Crystal & Functional & TS Ti···N distance (bond cleavage) [Å] & ν‡ (magnitude of the imaginary frequency, fixed slab) [1/cm] & net adsorbate charge at the transition state from Bader analysis [e] & ZPE correction to E$_a$,fwd [eV] \\
\hline
TiNCl3* dissociation into TiCl3* and N* on the N/Ti-terminated TiN(100) surface & rev-vdW-DF2 & 2.63 & 34 & -1.15 & -0.03 \\